{"compound": "amorphous HfO2 between TiN(111) electrodes with 5.2 more O per nm²", "system": "O atom (bonded to 3 Hf at 2.03 to 2.11 Å; 3.6 Å into the amorphous HfO2 from the electrode's outer plane) in a stack", "method": "r2SCAN ΔSCF", "remark": "atoms' shifts narrowly missed their lab check; one small model of the interface; the stack has a lower, rebuilt form; the shift's zero is unsure by a few tenths of an eV", "ΔEB(O 1s) relative to the a-HfO2 average taken 3–5.5 Å from the metal electrode [eV]": -0.11}
{"compound": "hydroxylated monoclinic HfO2(001), with 7.6 bridging OH per nm²", "system": "surface O atom (bonded to H and 2 Hf; accepting an H bond from O, donating an H bond to O; 0.2 Å below the adsorbate-free surface's top heavy atom) beside reacted hexafluoroacetylacetone (enol) (split into C5HF6O2 (on Hf) and H (on O)), coverage 0.95 per nm²", "method": "r2SCAN on r2SCAN+rVV10 geometries", "remark": "other products may be lower", "Bader charge on O in the ground state [e]": -1.37, "QTAIM charge of O in the presence of the core hole, including the hole's charge [e]": -0.85}
{"compound": "an O vacancy near the interface of amorphous ZrO2 on amorphous Al2O3", "system": "0.1 Å into the amorphous Al2O3 from interface 1, at a site bonded to 2 Al + 1 Zr", "method": "TASK", "remark": "one site in one model; shallow levels aren't counted; includes a wider rearrangement of the stack; a lower structure may be missing", "stable charge state at the a-ZrO2 VBM [e]": 2, "stable charge q with the Fermi energy at the amorphous ZrO2 conduction-band edge [e]": -1}
{"compound": "MgZnSe2", "space_group": "P-4m2", "system": "Sn on Zn's site, an ordered alloy", "method": "r2SCAN+rVV10 with HSE06 band edges", "remark": "the host's gap may be too narrow", "trap level Et − Ev (2+/+) [eV]": 1.20, "trap depth Ec − Et (2+/+) [eV]": 1.75, "trap level Et − Ev (+/0) [eV]": 1.59, "donor ionization energy (+/0) [eV]": 1.35}
{"compound": "the reaction AlI3* → AlI2* + I* on Al/Ni-terminated NiAl(110) precovered with 3.0 (EtCp) per nm²", "system": "1.64 nm² cell", "method": "rev-vdW-DF2", "remark": "this method missed its lab check on clean surfaces' barriers; an adsorbed state may be short-lived; it may split as it lands; the saddle has no imaginary mode on a rigid slab", "forward activation barrier from the adsorbed reactant [eV]": 1.19}
{"compound": "reaction Si2H6* → SiH3SiH2* + H* on Si-terminated MnP-type RhSi(011) (axes b < a < c) precovered with 4.4 PF3 per nm²", "system": "surface cell area 1.58 nm²", "method": "rev-vdW-DF2", "remark": "this method missed its lab check on clean surfaces' barriers; any barrier to entering the layer is left out", "TS energy vs. gas-phase reactant [eV]": -0.21}
{"compound": "gaseous Mn(OAc)", "system": "name: (acetato)manganese", "method": "binary-encounter-Bethe (BEB) theory on G0W0 levels//ωB97X-D3(BJ)", "remark": "not checked against measurements", "ionization rate constant Kiz for Maxwellian electrons at Te = 2 eV [m³/s]": 5.7e-16, "ionization rate constant Kiz for Maxwellian electrons at Te = 3 eV [m³/s]": 3.2e-15, "ionization rate constant Kiz for Maxwellian electrons at Te = 5 eV [m³/s]": 1.7e-14, "ionization rate constant Kiz for Maxwellian electrons at Te = 10 eV [m³/s]": 8e-14}
{"compound": "amorphous multicomponent oxide with In, Ga and Zn cations in a mole ratio of 2:3:1", "system": "Ga atom (bonded to 5 O; 3.69 Å from the defect) at interstitial H (charge +1; as a hydroxyl; nearest metals Zn at 2.5 Å, Ga at 2.6 Å, In at 2.6 Å, In at 2.7 Å and In at 2.7 Å)", "method": "r²SCAN", "remark": "such values missed their lab check; a learned potential made the glass", "⁷¹Ga QCC (C_Q) [MHz]": -14.0, "quadrupolar asymmetry parameter ηQ": 0.73}
{"compound": "H* on Si-terminated NbSi2(10-12) with CH3O* preadsorbed at a coverage of 7.8 nm⁻²", "system": "surface cell area 1.53 nm²", "method": "RPBE//rev-vdW-DF2", "remark": "the same calculation in rev-vdW-DF2 missed its lab check on clean surfaces; the surface itself rearranges", "formation energy relative to H2(g) [eV]": 0.04, "ΔE_ads relative to the clean surface (positive = weaker adsorption) [eV]": 0.35}
{"compound": "(100)-oriented HfF4 surface", "system": "ligand transfer F* + CH3COOH → CH3COO* + HF, which hands CH3COO to a top Hf atom (originally bonded to 6 F), 1.52 nm² surface cell", "method": "r2SCAN+rVV10", "remark": "this method missed its lab check on barriers; the product has a lower form", "Ea,overall (largest rise from any state to a later one, incl. desorption) [eV]": 1.66}
{"compound": "α-Al2O3", "space_group": "R-3c", "system": "C on Al's site next to Si on Al's site, charge -1, C1 symmetry, local vibrational mode: the 3rd highest of 5", "method": "HSE06 at r2SCAN's lattice", "remark": "its lab check passed, but had no case like this", "harmonic wavenumber ν̃ [cm⁻¹]": 1018}
{"compound": "F on O's site in amorphous InGaZnO4", "system": "mean over sites", "method": "HSE", "remark": "a learned potential made the glass; not checked against measurements; some of the neutral vacancies are shallow in r2SCAN, and may ionise in a larger cell", "Fermi level, counted upwards from the conduction band minimum, at which the ion takes two electrons and parts into a neutral O vacancy and a distant ion (charge +1) [eV]": 0.57}